formula	system	method	lowest Hirshfeld spin population on one F atom	highest Hirshfeld spin population on one F atom
gaseous NbPhF4⁻	doublet, anion of: tetrafluoro(phenyl)niobium	ωB97X-D3(BJ)	0.01	0.06